| compound | symmetry | theory | result |
|---|---|---|---|
| RbSbF5 | P1 | DFT (r2SCAN) | 2p orbital population per F atom (occupied states) 5.6; F 2p-band center vs. VBM (occupied states) -3.51 eV |
| O6 Sr3 U1 | P2₁/c | DFT (r2SCAN) | 6d orbital population per U atom (occupied states) 1.8; U 6d-band center vs. VBM (occupied states) -2.78 eV; 5f orbital population per U atom (occupied states) 2.4; U 5f-band center vs. VBM (occupied states) -1.54 eV; 2p orbital population per O atom (occupied states) 4.9; O 2p-band center vs. VBM (occupied states) -1.59 eV |
| NaGaGe2O6 | C2/c | DFT (r2SCAN) | 4p orbital population per Ge atom (occupied states) 1.0; Ge 4p-band center vs. VBM (occupied states) -3.98 eV; 2p orbital population per O atom (occupied states) 5.0; O 2p-band center vs. VBM (occupied states) -2.19 eV |
| In1 Ru1 Sc4 | C2/c | DFT (r2SCAN) | 3d orbital population per Sc atom (occupied states) 1.7; centre of gravity of the occupied Sc 3d states with respect to the Fermi energy -1.54 eV; 4d orbital population per Ru atom (occupied states) 7.5; centre of gravity of the occupied Ru 4d states with respect to the Fermi energy -2.54 eV; 5s orbital population per In atom (occupied states) 1.3; centre of gravity of the occupied In 5s states with respect to the Fermi energy -5.78 eV |
| CsRbGa2As2O7 | Imm2 | DFT (r2SCAN) | 4p orbital population per Ga atom (occupied states) 0.8; Ga 4p-band center vs. VBM (occupied states) -3.76 eV; 4s orbital population per As atom (occupied states) 1.3; As 4s-band center vs. VBM (occupied states) -6.88 eV; 4p orbital population per As atom (occupied states) 1.8; As 4p-band center vs. VBM (occupied states) -3.55 eV |
| N3 Pa1 Zr1 | C2/m | DFT (r2SCAN) | 2p orbital population per N atom (occupied states) 3.9; N 2p-band center vs. VBM (occupied states) -2.45 eV |
| Ba2LaTeO6 | I4/m | DFT (r2SCAN) | 5s orbital population per Te atom (occupied states) 1.2; centre of gravity of the occupied Te 5s states with respect to the Fermi energy -9.98 eV; 5p orbital population per Te atom (occupied states) 1.5; centre of gravity of the occupied Te 5p states with respect to the Fermi energy -7.15 eV; 2p orbital population per O atom (occupied states) 5.0; centre of gravity of the occupied O 2p states with respect to the Fermi energy -4.48 eV |
| Cl6 Fr1 U1 | R3̄m | r2SCAN+U | 6d orbital population per U atom (occupied states) 2.5; 5f orbital population per U atom (occupied states) 2.6; U 5f-band center vs. VBM (occupied states) -0.74 eV; 3p orbital population per Cl atom (occupied states) 5.3; Cl 3p-band center vs. VBM (occupied states) -1.34 eV |
| Ga3 La3 Pd1 | C2/m | DFT (r2SCAN) | 4s orbital population per Ga atom (occupied states) 1.1; centre of gravity of the occupied Ga 4s states with respect to the Fermi energy -6.03 eV; 4p orbital population per Ga atom (occupied states) 2.2; centre of gravity of the occupied Ga 4p states with respect to the Fermi energy -1.60 eV |
| Sc6ZrIn | P4/mmm | DFT (r2SCAN) | 3d orbital population per Sc atom (occupied states) 1.8; centre of gravity of the occupied Sc 3d states with respect to the Fermi energy -0.97 eV; 4d orbital population per Zr atom (occupied states) 3.4; centre of gravity of the occupied Zr 4d states with respect to the Fermi energy -0.91 eV; 5s orbital population per In atom (occupied states) 1.3; centre of gravity of the occupied In 5s states with respect to the Fermi energy -5.77 eV |
| Ce1 O12 Pu3 Tl4 | C2/m | r2SCAN+U | 2p orbital population per O atom (occupied states) 4.6; O 2p-band center vs. VBM (occupied states) -2.35 eV |
| Sr2CaPt | Cmcm | r2SCAN+rVV10 | 5d orbital population per Pt atom (occupied states) 9.6; centre of gravity of the occupied Pt 5d states with respect to the Fermi energy -3.03 eV |
| Cr1 Mn1 Sb2 | P3̄m1 | DFT (r2SCAN) | 5p orbital population per Sb atom (occupied states) 3.8; centre of gravity of the occupied Sb 5p states with respect to the Fermi energy -3.02 eV |
| Ni8 Zn1 Zr3 | R3m | DFT (r2SCAN) | 4d orbital population per Zr atom (occupied states) 3.2; centre of gravity of the occupied Zr 4d states with respect to the Fermi energy -2.81 eV; 3d orbital population per Ni atom (occupied states) 8.8; centre of gravity of the occupied Ni 3d states with respect to the Fermi energy -2.24 eV; 3d orbital population per Zn atom (occupied states) 9.9; centre of gravity of the occupied Zn 3d states with respect to the Fermi energy -7.52 eV |
| Ba6AsTe2At3 | C2/m | r2SCAN+rVV10 | 5s orbital population per Te atom (occupied states) 1.8; centre of gravity of the occupied Te 5s states with respect to the Fermi energy -11.85 eV; 5p orbital population per Te atom (occupied states) 5.4; centre of gravity of the occupied Te 5p states with respect to the Fermi energy -3.60 eV; 6p orbital population per At atom (occupied states) 5.7; centre of gravity of the occupied At 6p states with respect to the Fermi energy -5.18 eV |
| Al2 As2 Cs2 O9 | P1̄ | DFT (r2SCAN) | 4p orbital population per As atom (occupied states) 1.2; As 4p-band center vs. VBM (occupied states) -4.51 eV; 2p orbital population per O atom (occupied states) 5.1; O 2p-band center vs. VBM (occupied states) -2.01 eV |
| Ge4 Ir3 La2 Nb1 | P4̄m2 | DFT (r2SCAN) | 5d orbital population per Ir atom (occupied states) 8.0; centre of gravity of the occupied Ir 5d states with respect to the Fermi energy -2.85 eV; 4s orbital population per Ge atom (occupied states) 1.3; centre of gravity of the occupied Ge 4s states with respect to the Fermi energy -9.18 eV; 4p orbital population per Ge atom (occupied states) 2.8; centre of gravity of the occupied Ge 4p states with respect to the Fermi energy -3.54 eV |
| In1 Sr1 | Fdd2 | DFT (r2SCAN) | 5s orbital population per In atom (occupied states) 1.4; centre of gravity of the occupied In 5s states with respect to the Fermi energy -5.26 eV; 5p orbital population per In atom (occupied states) 2.8; centre of gravity of the occupied In 5p states with respect to the Fermi energy -1.49 eV |
| As4 Ni2 Pd2 Ti1 Zr2 | Pm | DFT (r2SCAN) | 4d orbital population per Zr atom (occupied states) 3.1; centre of gravity of the occupied Zr 4d states with respect to the Fermi energy -2.98 eV; 3d orbital population per Ti atom (occupied states) 2.9; centre of gravity of the occupied Ti 3d states with respect to the Fermi energy -2.24 eV; 3d orbital population per Ni atom (occupied states) 8.9; centre of gravity of the occupied Ni 3d states with respect to the Fermi energy -2.15 eV |
| In1 Pd6 V1 | P4/mmm | DFT (r2SCAN) | 5p orbital population per In atom (occupied states) 1.9; centre of gravity of the occupied In 5p states with respect to the Fermi energy -3.78 eV |
| HfZr2NiPd3As4 | Pm | DFT (r2SCAN) | 5d orbital population per Hf atom (occupied states) 3.0; centre of gravity of the occupied Hf 5d states with respect to the Fermi energy -3.25 eV; 4d orbital population per Zr atom (occupied states) 3.1; centre of gravity of the occupied Zr 4d states with respect to the Fermi energy -2.99 eV; 3d orbital population per Ni atom (occupied states) 8.9; centre of gravity of the occupied Ni 3d states with respect to the Fermi energy -2.13 eV |
| Ce1 K3 Np2 S6 | C2/m | r2SCAN+rVV10 | 3p orbital population per K atom (occupied states) 6.0; K 3p-band center vs. VBM (occupied states) -14.64 eV; 5d orbital population per Ce atom (occupied states) 1.7; 4f orbital population per Ce atom (occupied states) 1.2; Ce 4f-band center vs. VBM (occupied states) -0.25 eV; 6d orbital population per Np atom (occupied states) 1.9 |
| Pd2 S4 Tl2 U1 | C2/m | DFT (r2SCAN) | 6s orbital population per Tl atom (occupied states) 1.9; centre of gravity of the occupied Tl 6s states with respect to the Fermi energy -5.07 eV; 6p orbital population per Tl atom (occupied states) 0.9; 4d orbital population per Pd atom (occupied states) 9.1; centre of gravity of the occupied Pd 4d states with respect to the Fermi energy -2.65 eV; 6d orbital population per U atom (occupied states) 2.6 |
| Bi2 Pb5 Se6 Te2 | P3̄m1 | r2SCAN+rVV10 | 6s orbital population per Pb atom (occupied states) 1.9; Pb 6s-band center vs. VBM (occupied states) -7.56 eV; 6p orbital population per Pb atom (occupied states) 1.6; 6s orbital population per Bi atom (occupied states) 2.0; Bi 6s-band center vs. VBM (occupied states) -10.75 eV; 6p orbital population per Bi atom (occupied states) 2.5 |